Calculated properties

crystal; space group; system; functional; remark; binding energy to the dislocation (positive = attractive) at a Fermi level 0.74 eV above the VBM [eV]; binding energy to the dislocation (positive = attractive) at a Fermi level 2.27 eV above the VBM [eV]
SiC; P63mc; interstitial Li at the C core of the Frank partial of vacancy type, 4H polytype, Burgers vector 1/4[0001], line along ⟨11-20⟩, fault plane (0001), lowest core structure found, one defect per 12.3 Å of line; HSE06 on r²SCAN geometries; the same calculation in r2SCAN missed its lab check in Si; 1.04; 2.30